Simulation summary

At the DD-PBE0 on HSE06 geometries level, the V_Si-Al_Si associate in diamond cubic Si (charge 0, spin 1/2, about C2h symmetry, nucleus: Si with 4 Si at 2.36 to 2.39 Å, 4.0 Å from the atom with the most spin, mean of 2 alike) (remark: sensitive to the k-mesh) shows a net spin on the atom (in its Voronoi cell) of 0.012 electrons.
At the DD-PBE0 on HSE06 geometries level, the N_O-Al_Zn associate in monoclinic InGaZnO4 (P2/m, No. 10) (Ga and Zn ordered in rows, charge +1, spin 1/2, on the O site with 2 Ga and 2 Zn at a mean 2.03 Å, about Cs symmetry, nucleus: O with 2 Ga at 1.89 to 2.17 Å and 2 Zn at 1.96 to 1.99 Å, 2.81 Å from the atom with the most spin, mean of 2 alike) shows an isotropic ¹⁷O hyperfine coupling a of -11.0 MHz, an axial ¹⁷O hyperfine coupling b (A∥ = a + 2b) of -5.18 MHz and a net spin on the atom (in its Voronoi cell) of 0.027 electrons.
According to PBEsol ΔSCF on r2SCAN+rVV10 geometries, a surface O atom (bonded to 2 Si, and to B of the adsorbate; 1.4 Å below the adsorbate-free surface's top heavy atom) beside intact adsorbed BF3 on dried amorphous SiO2, with strained, exposed Si and 1.4 free OH per nm² (coverage 0.69 per nm²) (remark: its lab check passed, but had no case like this; one small patch, and a learned potential made the glass; the surface is metastable, as it has a lower form; at best metastable, as a reacted form is lower) has a core-level O 1s binding energy (from the vacuum level of the adsorbate-free surface, calibrated to one measured line) of 538.16 eV and a core-level O 1s binding-energy shift (relative to the substrate's own line) of -0.01 eV.
At the r2SCAN level, Fe on Al's site in alpha-Al2O3 (R-3c) (net spin 4 μB at charge +1 and 5 μB at charge 0, in a metastable form at charge +1) (remark: the carrier changes its orbital on the way; from an extrapolated curve; such barriers missed their lab check, and real ones can be far lower) shows a classical capture barrier from the configuration-coordinate curves (hole capture at charge 0) of 0.00 eV.
According to RPBE, GB diffusion of Cd in fcc Cu, Σ9 (221)[1-10] symmetric tilt boundary (remark: the same calculation in r2SCAN missed its lab check) has an energy of the substitutional Cd above the most stable state of Cd there of 0.10 eV, an energy of the pair of substitutional Cd and a vacancy on Cu sites above the most stable state of Cd there of 0.00 eV and an energy of the Cd interstitial or interstitialcy above the most stable state of Cd there of 0.83 eV.
According to LAK on r2SCAN geometries, an O atom (bonded to 1 In, 1 Ga and 2 Zn; 2.82 Å from the defect) at interstitial H (charge -1; as H on metal; nearest metals Zn at 1.7 Å, In at 2.0 Å, In at 2.6 Å, Zn at 3.0 Å and Ga at 3.1 Å) in amorphous In-Ga-Zn-O (In:Ga:Zn = 5:1:6) (remark: such values missed their lab check; a learned potential made the glass; usually not the lowest form at this charge) has a quadrupole coupling C_Q of ¹⁷O of -2.86 MHz.
According to HSE06, an O vacancy in amorphous In-Ga-Zn oxide (In:Ga:Zn = 1:1:4) (mean over 3 sites with 1 Ga + 3 Zn around the O site) (remark: a learned potential made the glass; not checked against measurements) has a lowest single-hop barrier (charge +2, the vacancy moves) of 0.78 eV.
According to r2SCAN, the N-terminated rock-salt TaN(111) / L12 Al3Sc(111) junction (stacking from bottom to top, 13:4 coincidence cell, strain ≤ 1.6%, close-packed rows rotated by 14° from one crystal to the next) (remark: this method missed its lab check; an idealized interface; a lower structure may exist) has a work of adhesion (between the lower TaN and the upper Al3Sc) of 1.70 J/m².
According to B2GP-PLYP-D3(BJ)//ωB97X-D3(BJ), the gas-phase dissociative ionization e⁻ + AgMe → Ag⁺ + CH3 + 2 e⁻ (remark: not checked against measurements) has a thermochemical threshold energy at 0 K of 9.34 eV.
At the a collision-limit estimate on CCSD(T)//PBE0-D3(BJ) level, the gas-phase reaction [GaH2(OtBu)]2 → 2 GaH2(OtBu) (remark: not checked against measurements) shows a log10 of an upper bound on the high-pressure rate constant in s⁻¹ (200 °C) of -1.9, a log10 of an upper bound on the high-pressure rate constant in s⁻¹ (300 °C) of 2.0 and a log10 of an upper bound on the high-pressure rate constant in s⁻¹ (400 °C) of 4.8.
At the ωB97M-V/SMD//B3LYP-D4 level, the second intermediate in the aqueous oxidation of the Ga-As bond of GaCl2(H2O)-AsH2 (a cluster model of GaAs) by Br2 (3 further explicit waters, etchant at 1 mol/L, multistep oxidation; at this point: with the bond whole and no new group other than water on the metal after the oxidant has split) shows a Ga-As Wiberg bond order (bond to the leaving group) of 0.71, an intrinsic atomic orbital charge on the central Ga of 0.85 e and an intrinsic atomic orbital charge on the leaving As of 0.90 e.
According to r2SCAN + a Boltzmann size-effect model, B2 ScAg (Pm-3m, No. 221) ((111) surface orientation, [10-1] transport direction, no grain boundaries, purely diffuse surface scattering) (remark: not checked against measurements; its bulk resistivity comes from a calculation that missed its lab check) has a thin-film resistivity at 295 K (5 nm thick) of 31.9 μΩ cm, a thin-film resistivity at 295 K (10 nm thick) of 25.1 μΩ cm and a thin-film resistivity at 295 K (20 nm thick) of 21.9 μΩ cm.
According to rev-vdW-DF2, Cl adlayer on the Mo(321) surface (in-plane cell area 1.11 nm²) has a work function (7.2 per nm²) of 5.08 eV, a mean Bader charge per adsorbate (7.2 per nm²) of -0.56 e, a work function (9.0 per nm²) of 5.02 eV, a mean Bader charge per adsorbate (9.0 per nm²) of -0.55 e, a work function (10.8 per nm²) of 5.13 eV and a mean Bader charge per adsorbate (10.8 per nm²) of -0.52 e.
At the HSE06 ΔSCF on r2SCAN+rVV10 geometries level, a surface Ge atom (bonded to 2 Ge, and to O of the adsorbate; 0.8 Å below the adsorbate-free surface's top heavy atom) beside reacted N2O (split into N2 (with no bond to the surface) and O (on Ge)) on clean Ge(100)-p(2×2) with buckled dimers (coverage = 0.78/nm2) (remark: a 3p hole stands in for the 3d one; other products may be lower; less sure, as electrons probably drifted into a level that the hole pulls down) shows a core-level Ge 3d5/2 binding energy (from the vacuum level of the adsorbate-free surface, calibrated to one measured line) of 34.63 eV and a core-level Ge 3d5/2 binding-energy shift (relative to the substrate's own line) of 0.81 eV.
According to HSE06, beta-NbPd3 (at the r2SCAN equilibrium geometry, lattice constants ordered c < a < b) has a ballistic conductance per area (across the (111) plane) of 0.410 ×10¹⁵ S/m².
According to CCSD(T)//ωB97X-D3(BJ), the reaction GaHBr(g) → GaBr(g) + H(g) (remark: not checked against measurements) has a bond dissociation energy at 0 K of 0.96 eV.
According to HSE06 on r2SCAN geometries, an In atom (neighbours O at 2.13, 2.13, 2.15, 2.17 and 2.18 Å; nearest metal Zn at 2.97 Å; 5.35 Å from the defect) at an O vacancy (charge +1; the missing O was bonded to 4 Zn; nearest metals Zn at 1.9 Å, Zn at 1.9 Å, Zn at 2.0 Å, Zn at 2.1 Å and Zn at 3.5 Å) in amorphous In-Zn oxide (In:Zn = 1:5) (remark: not checked against measurements; a learned potential made the glass; it may ionize in a larger cell; this method's Ga and In couplings were 30 to 70% too small in two measured radicals; the isotropic part lacks core polarization; this form is never the stable one in HSE06) has an isotropic ¹¹⁵In hyperfine coupling of 44.8 MHz, a principal ¹¹⁵In hyperfine value (smallest in size) of 43.9 MHz, a principal ¹¹⁵In hyperfine value (middle in size) of 44.0 MHz and a principal ¹¹⁵In hyperfine value (largest in size) of 46.4 MHz.
According to DD-RSH-CAM, the point defect Cr_In in zinc-blende InAs (F-43m, No. 216) (remark: this method missed its lab check on levels) has a zero phonon line (hole capture at charge -1) of 0.31 eV, a relaxation energy (hole capture at charge -1) of 0.12 eV, a mean phonon energy (hole capture at charge -1) of 18 meV, a lower bound on the Huang Rhys factor (hole capture at charge -1) of 6.7, a classical barrier to nonradiative capture (hole capture at charge -1) of 0.08 eV and an emission peak if radiative (hole capture at charge -1) of 0.19 eV.
According to HSE06 at r2SCAN's lattice, Si on Hf's site next to interstitial N in monoclinic HfO2 (P21/c) (charge -1, at a 4-fold site of O, C1 symmetry, local vibrational mode: the 3rd highest of 4, mainly a stretch of O-Si) (remark: its lab check passed, but had no case like this) has a harmonic wavenumber of 902 cm-1.
According to r2SCAN, glide on (0001) with slip vector 1/3[1-100] in hexagonal SiC (P63mc, No. 186) (6H, glide set, p-type, free-hole concentration 10×10²⁰ cm⁻³) has a slip vector length of 1.777 Å.
According to r2SCAN+rVV10, one H2 molecule on free-standing monolayer 1H-WS2 with two S vacancies, one in each face and as close as they can be (in the van der Waals well) (remark: the molecule can also react with the sheet) has a H-H bond length in the molecule of 0.745 Å, a largest displacement of an atom of the sheet of 0.00 Å and a net spin moment of 0.00 μB.
According to optB88-vdW//rev-vdW-DF2, the reaction Al(C2H5)(Cp)* → Al(C2H5)* + (Cp)* on Al/Ni-terminated NiAl(110) (remark: this method puts whole depositions too far uphill) has a reaction energy (each species adsorbed separately) of 0.08 eV.
At the B2GP-PLYP-D3(BJ)//ωB97X-D3(BJ) level, the gas-phase dissociative ionization e⁻ + AlCl3(thf) → AlCl2(thf)⁺ + Cl + 2 e⁻ (thf: tetrahydrofuran) (remark: not checked against measurements) shows a thermochemical threshold energy at 0 K of 10.92 eV.
According to rev-vdW-DF2//PBE0-D3(BJ), the gas-phase reaction HfBr4 → HfBr3 + Br (remark: not checked against measurements) has a reaction enthalpy at 298 K of 434.3 kJ/mol.
At the HSE06 on r2SCAN+rVV10 geometries level, Sn-alloyed anatase TiO2 with 1 Sn on the Ti sublattice per 8 formula units ((001) epilayer with -2% biaxial strain, sp. gr. P-42m) (remark: not checked against measurements; its symmetry isn't settled) shows a calculated band gap of 3.99 eV.
At the PBE0-D3(BJ)//ωB97X-D3(BJ) level, the gas-phase abstraction reaction of Al(CH3)2Cl with CH3 to give Al(CH2)(CH3)Cl and CH4 shows a reaction enthalpy at 298 K of -24.0 kJ/mol.
According to PBE0-D3(BJ), the gas-phase reaction AsH2Cl → AsH2 + Cl has a bond dissociation enthalpy at 298 K of 309.2 kJ/mol and a reaction entropy at 298 K and 1 bar of 122 J/(mol K).
According to PBEsol, polar orthorhombic (Pca21) HfO2 with Sc on 18.8% of the cation sites and compensating vacancies on 4.69% of the O sites (zero external stress, one Hf26Sc6O61 SQS supercell, one domain, index 1 for the long axis and 3 for the polar axis, pointing along P relative to fluorite) (remark: not checked against measurements; the polar phase is strongly distorted; a more distorted form of the stress-free polar phase is lower) has an elastic constant C44 of 64 GPa, an elastic constant C55 of 48 GPa and an elastic constant C66 of 84 GPa.
According to scalar-relativistic MP2, an isolated Li⁰–Pb⁰ atom pair (collision: head-on, energy: CM frame, electronic state: lowest found) (remark: not checked against measurements; lacks spin-orbit coupling, which matters here) has a distance of closest approach (at 1 eV) of 1.817 Å, a distance of closest approach (at 3 eV) of 1.655 Å, a distance of closest approach (at 10 eV) of 1.375 Å, a distance of closest approach (at 30 eV) of 1.083 Å and a distance of closest approach (at 100 eV) of 0.800 Å.
At the ωB97X-D3(BJ) level, gaseous GaH3(AsH3)⁻ (doublet, in loosely held pieces, anion of: (arsine)trihydridogallium) shows a zero-point energy of 1.069 eV, a lowest harmonic wavenumber of 31 cm-1 and a highest harmonic wavenumber of 2242 cm-1.
According to r2SCAN+rVV10, the band of the scissor of NH2 bonded to Si (6 modes per cell) at the reacting site after the step N-H* + MoF6 → N-MoF5* + HF on β-Si3N4(0001) covered with NH2 (6.0 nm⁻²) and NH (6.0 nm⁻²) (in-plane cell area of 1.5 nm²) (remark: such values missed their lab check in r2SCAN+rVV10; the product may have lower forms) has a harmonic wavenumber of the band's lowest mode of 1534 cm-1, a harmonic wavenumber of the band's highest mode of 1558 cm-1, a harmonic wavenumber (as seen by a field normal to the surface) of 1555 cm-1 and a harmonic wavenumber (as seen by a field parallel to the surface) of 1540 cm-1.
According to ωB97X-D3(BJ), gaseous InF3(CO)⁻ (doublet, anion of: carbonyltrifluoroindium) (remark: the ion is at best metastable) has a Hirshfeld charge on the In atom of 0.61 e, a Hirshfeld charge on each F atom of -0.43 e, a Hirshfeld charge on the carbonyl ligand of -0.31 e, a Hirshfeld spin population on the In atom of 0.23, a Hirshfeld spin population on each F atom of 0.04 and a Hirshfeld spin population on the carbonyl ligand of 0.68.